Simulation summary

Calculations on Y$_3$Ru$_2$Au [No. 123] with PBEsol yield a softest optical mode frequency at q = 0 (negative if unstable) of 58.13 cm-1.
With SevenNet-0 (machine-learned potential), we obtain for Fe5Ir [Amm2] (remark: doubtful: it relaxed to a cell whose proportions differ from the given one's by over 8%) a ΔH$_f$ of -0.06 eV atom⁻¹.
Calculations on MgCdScN [No. 160] with r2SCAN yield a ΔH$_f$ of -0.23 eV atom⁻¹.
Calculations on CdAl$_4$Sb$_4$O [No. 160] with HSE06 yield a calculated E$_g$ of 0.54 eV.